DFT results

Q: What does RPBE at r2SCAN's lattice give for a Hf-on-Si substitution next to a C-on-Si substitution (HfSi–CSi) in beta-Si3N4 (P63/m, no. 176) (charge 0, C1 but nearly Cs symmetry)?
A: The d_min(C–N) at the defect is 1.353 Å.